Q: What does PBE give for Ta₂O₅ (space group No. 65) (-2.4% uniaxial deformation along [001])?
A: The strain-induced change in total energy is 18.77 meV/atom and the tension-positive uniaxial stress is -17.42 GPa.